Simulation summary

A surface Zn atom (bonded to 3 O, and to O of the adsorbate; 1.4 Å below the adsorbate-free surface's top heavy atom) beside the adsorbed product of the step O-GaMe2* + H2O → O-GaMe(OH)* + CH4 (earlier: GaMe3 binds at O-H and loses Me as CH4) on hydroxylated wz-ZnO(0001) (5.6 μ-OH nm⁻²) (coverage 0.92 per nm²) was studied in HSE06 ΔSCF on r2SCAN+rVV10 geometries (remark: its lab check passed, but had no case like this; the slab has an unscreened polarization field; the slab's own field lowers the top's lines by roughly 0.2 eV against the substrate's; the product may have lower forms), where its core-level Zn 2p3/2 binding-energy shift (relative to the substrate's own line) equals -0.01 eV.